Calculated properties

formula	symmetry	case	method	remark	result
tetragonal CoCu$_{8}$	I4/mmm	(0 0 1)-oriented surface, 5.3 Å thick film	PBEsol	doubtful	density of states within about 0.2 eV of the Fermi energy 0.669 states/eV per atom
tetragonal SrMnSb$_{2}$	P4/nmm	(1 0 1)-oriented surface, 12.2 Å thick film	PBEsol	not the ground state	density of states within about 0.2 eV of the Fermi energy 0.577 states/eV per atom; spin polarisation in the vicinity of the Fermi level 11.29 %; largest local spin magnetic moment μ$_{spin}$ 2.910 Bohr magnetons
RhPt3	R-3m	(11-20) surface, 4.1 Å film	r2SCAN	-	density of states within about 0.2 eV of the Fermi energy 2.372 states/eV per atom
trigonal Nb$_{3}$V$_{4}$Sn$_{2}$	P-3m1	(11-20)-oriented surface, 4.5 Å thick film	PBEsol	-	density of states within about 0.2 eV of the Fermi energy 1.231 states/eV per atom
orthorhombic LaYIrGa	Amm2	(0 1 0)-oriented surface, 6.2 Å thick film	BLYP	-	density of states within about 0.2 eV of the Fermi energy 0.891 states/eV per atom
TiNb2Ru3	P-3m1	(11-20) surface, 6.6 Å film	r²SCAN+SOC	-	density of states within about 0.2 eV of the Fermi energy 0.696 states/eV per atom
trigonal AgCu$_{2}$	P3$_{1}$12	(0001)-oriented surface, 13.0 Å thick film	HSE06	-	density of states within about 0.2 eV of the Fermi energy 0.258 states/eV per atom
hexagonal IrZnIn$_{2}$	P6$_{3}$/mmc	-	r²SCAN+SOC	-	density of states within about 0.2 eV of the Fermi energy 0.222 states/eV per atom
Sr$_{3}$AgIn	-	(001) surface slab, film thickness ca. 11 Å, Miller indices {110} referred to the underlying tetragonal lattice	HSE06	doubtful	density of states within about 0.2 eV of the Fermi energy 0.731 states/eV per atom
cubic TaSi	P2$_{1}$3	(0 0 1)-oriented surface, 10.0 Å thick film	r2SCAN	-	density of states within about 0.2 eV of the Fermi energy 0.399 states/eV per atom
tetragonal MgPd$_{5}$Ag$_{4}$	P4/mmm	(1 1 0)-oriented surface, 4.5 Å thick film	HSE06	-	density of states within about 0.2 eV of the Fermi energy 0.198 states/eV per atom
tetragonal Ag$_{3}$Cu$_{7}$	P4/mmm	(1 0 1)-oriented surface, 5.6 Å thick film	vdW-DF2	doubtful	density of states within about 0.2 eV of the Fermi energy 0.342 states/eV per atom
orthorhombic FePd$_{3}$Cu	Cmcm	(0 0 1)-oriented surface, 5.8 Å thick film	LDA	-	density of states within about 0.2 eV of the Fermi energy 0.902 states/eV per atom; spin polarisation in the vicinity of the Fermi level -66.36 %; largest local spin magnetic moment μ$_{spin}$ 3.217 Bohr magnetons
cubic NpB$_{12}$	Fm-3m	(0 0 1)-oriented surface, 11.1 Å thick film	HSE06	-	density of states within about 0.2 eV of the Fermi energy 0.095 states/eV per atom; spin polarisation in the vicinity of the Fermi level -46.29 %; largest local spin magnetic moment μ$_{spin}$ 3.125 Bohr magnetons
Ta4AlGe	I422	-	SOGGA	-	density of states within about 0.2 eV of the Fermi energy 0.605 states/eV per atom
La$_{6}$AlSb$_{2}$	-	(10-10) surface slab, thickness ≈ 7 Å, indices referred to the ordered cell	EV93	-	density of states within about 0.2 eV of the Fermi energy 1.631 states/eV per atom